Calculated properties

Compound & Space group & Theory & Remark & Highest zone-center phonon frequency [cm⁻¹] \\
\hline
Ag7 Ga2 Zn2 & Imm2 & PET-OMAD-S (machine-learned potential) & doubtful: it relaxed to a cell whose proportions differ from the given one's by over 8%; without LO-TO splitting & 191 \\
Al2 Ca2 Ga1 & C2/m & GGA-PBEsol & without LO-TO splitting & 291 \\
Cu2 Pd1 Pt1 & Fm-3m & EAM (force field) & without LO-TO splitting & 216 \\
Ba1 Ca1 Li2 P2 & P-3m1 & PET-MAD-S 1.6+D3(BJ) (machine-learned potential) & without LO-TO splitting & 419 \\